Computed values

r2SCAN+rVV10 gives Y<sub>4</sub>InAsTe<sub>2</sub> in P2/m a states at the Fermi level per eV per atom of its element (Y 4d) of 0.34, a states at the Fermi level per eV per atom of its element (In 5s) of 0.002, a states at the Fermi level per eV per atom of its element (In 5p) of 0.37, a states at the Fermi level per eV per atom of its element (As 4s) of 0.001, a states at the Fermi level per eV per atom of its element (As 4p) of 0.042 and a states at the Fermi level per eV per atom of its element (Te 5s) of 0.002. r2SCAN meta-GGA gives TbAuIn in P-62m a plasma frequency of 3.30 eV, a rms Fermi velocity of 5.37 ×10⁵ m/s, a resistivity times mean free path of 25.8 ×10⁻¹⁶ Ω m², a lowest plasma frequency of 1.68 eV, a highest plasma frequency of 5.20 eV and a resistivity times mean free path along best axis of 11.2 ×10⁻¹⁶ Ω m². r2SCAN meta-GGA predicts that CaLaPt<sub>2</sub>Zn<sub>2</sub> in P-3m1 has a volume of 21.5 Å³/atom. r2SCAN+rVV10 shifted to the HSE06 gap gives C<sub>4</sub>H<sub>8</sub>N<sub>2</sub>O<sub>3</sub> in P2<sub>1</sub>/c an onset of direct absorption at 1 per μm of 6.11 eV, a calculated onset above band gap of 0.07 eV, an onset of direct absorption at 10 per μm of 6.41 eV, a direct absorption at 589 nm of 0.00 per μm and an efficiency of an ideal solar cell 0.5 μm thick by direct absorption of 0.0 %. r2SCAN meta-GGA gives La<sub>3</sub>Cu<sub>2</sub>Ge<sub>4</sub> in C2/m an elastic constant (C44) of 60.7 GPa, an elastic constant (C55) of 51.9 GPa, an elastic constant (C66) of 58.8 GPa, an elastic constant (C15) of -11.5 GPa, an elastic constant (C25) of 1.0 GPa and an elastic constant (C35) of -13.3 GPa. r2SCAN+rVV10 gives CuGaBr<sub>4</sub> in P-42c a band centre from the valence band top (filled shells, Br 4p) of -3.35 eV. r2SCAN meta-GGA gives Y5MgAu6 in Immm a mean Bader basin volume (Y) of 15.2 Å³, a mean Bader basin volume (Mg) of 7.3 Å³ and a mean Bader basin volume (Au) of 30.7 Å³. r2SCAN meta-GGA predicts that V<sub>2</sub>WRh<sub>9</sub> in R-3m has a plasma frequency of 4.33 eV, a rms Fermi velocity of 4.16 ×10⁵ m/s, a resistivity times mean free path of 11.9 ×10⁻¹⁶ Ω m², a lowest plasma frequency of 3.64 eV, a highest plasma frequency of 4.63 eV and a resistivity times mean free path along best axis of 11.1 ×10⁻¹⁶ Ω m². r2SCAN+U gives KCu<sub>5</sub>V<sub>3</sub>O<sub>13</sub> in P-1 a field gradient Vzz (K) of -0.86 ×10²¹ V/m², a field gradient's asymmetry (K) of 0.42, a quadrupole coupling size (K) of 1.26 MHz and a highest NQR line (K) of 0.649 MHz. r2SCAN meta-GGA predicts that Mg<sub>3</sub>Rh in Pmmn has a states at the Fermi level of 0.40 per eV per atom. r2SCAN shifted to the HSE06 gap gives TaON in I4<sub>1</sub>md an onset of direct absorption at 1 per μm of 3.07 eV, a calculated onset above band gap of 0.43 eV, an onset of direct absorption at 10 per μm of 3.28 eV, a direct absorption at 589 nm of 0.00 per μm and an efficiency of an ideal solar cell 0.5 μm thick by direct absorption of 3.1 %. r2SCAN+U predicts that Na3Ni2RuO6 in C2/m has a distance to the next valence band of its spin of 0.23 eV. r2SCAN+rVV10 gives C4H16Cl2CuN4O8 in P-1 a bulk over shear modulus of 2.12, a longitudinal sound speed of 3.70 km/s, a transverse sound speed of 1.99 km/s, a mean sound speed of 2.22 km/s, a Debye temperature of 321 K and a minimum lattice thermal conductivity of 1.0 W/(m K). r2SCAN+rVV10 predicts that BaCdS<sub>2</sub> in Pnma has an electron mass (along b) of 0.29 m_e, an electron mass (along a) of 0.33 m_e and an electron mass (along c) of 0.46 m_e. r2SCAN meta-GGA gives Y<sub>2</sub>Ru<sub>2</sub>In in P4/mbm a colour CIELAB (L*) of 80, a colour CIELAB (a*) of 1, a colour CIELAB (b*) of 1 and a colour CIELAB (C*) of 2. r2SCAN meta-GGA predicts that Ba<sub>3</sub>Y<sub>2</sub>OsO<sub>9</sub> in P-3m1 has a magnetic moment of 0.13 μB/atom. r2SCAN meta-GGA gives Cs<sub>3</sub>Er(PO<sub>4</sub>)<sub>2</sub> in P-3m1 a distance to the next valence band of 0.00 eV. r2SCAN+rVV10 predicts that C<sub>15</sub>H<sub>18</sub>BrNO<sub>3</sub> in P2<sub>1</sub> has a mean Bader basin volume (C) of 9.1 Å³, a mean Bader basin volume (H) of 6.4 Å³, a mean Bader basin volume (O) of 15.8 Å³, a mean Bader basin volume (N) of 6.7 Å³ and a mean Bader basin volume (Br) of 37.3 Å³. r2SCAN meta-GGA predicts that FeSbSe in P21/c has an electron effective mass of 3.20 m_e. r2SCAN meta-GGA gives EuY<sub>2</sub>Cu<sub>2</sub>Al<sub>7</sub> in R-3m a mean Bader charge (Eu) of 1.25 e, a mean Bader charge (Y) of 1.41 e, a mean Bader charge (Cu) of -1.61 e and a mean Bader charge (Al) of -0.12 e. r2SCAN meta-GGA predicts that SrAgIn5 in P4/mmm has a volume of 26.3 Å³/atom. r2SCAN+U gives K2NiNp3O12 in P-1 a quadrupole coupling size (Ni) of 11.6 MHz and a highest NQR line (Ni) of 5.96 MHz. r2SCAN meta-GGA predicts that FeIr5 in P-62m has a magnetic moment of 0.00 μB/atom. r2SCAN meta-GGA gives ZnAl<sub>2</sub>Se<sub>2</sub>S<sub>2</sub> in Pm a band centre from the valence band top (filled shells, S 3p) of -2.59 eV. r2SCAN meta-GGA predicts that Pt<sub>3</sub>Sn<sub>4</sub> in R-3m has a formation energy of -0.53 eV/atom. r2SCAN meta-GGA gives Y<sub>4</sub>PS<sub>3</sub> in I4/mmm a reflectance (450 nm) of 8 %, a reflectance (550 nm) of 43 %, a reflectance (633 nm) of 78 % and a reflectance (650 nm) of 80 %. r2SCAN meta-GGA gives Na<sub>2</sub>AcOsO<sub>6</sub> in P2<sub>1</sub>/c a nearest neighbours (Os–O) of 1.88 Å, a nearest neighbours (Na–O) of 2.32 Å and a nearest neighbours (Ac–O) of 2.41 Å. r2SCAN+U predicts that CrNb<sub>2</sub>O<sub>6</sub> in C2/m has a nearest neighbours (Nb–O) of 1.80 Å and a nearest neighbours (Cr–O) of 2.01 Å. r2SCAN meta-GGA gives Rb<sub>2</sub>Zn<sub>3</sub>ScF<sub>12</sub> in R-3m a mean Bader charge (Rb) of 0.94 e, a mean Bader charge (Zn) of 1.63 e, a mean Bader charge (Sc) of 2.25 e and a mean Bader charge (F) of -0.75 e. HSE06 hybrid DFT predicts that Y<sub>6</sub>C<sub>2</sub>TeSe<sub>3</sub> in C2/m has a calculated band gap of 0.00 eV. r2SCAN meta-GGA predicts that CaRhGe2 in Cmcm has a permittivity at 633 nm (ε1) of -2.1 and a permittivity at 633 nm (ε2) of 10. r2SCAN+rVV10 gives InZr<sub>3</sub>Te<sub>6</sub> in P2<sub>1</sub>/m a states at the Fermi level of 0.27 per eV per atom.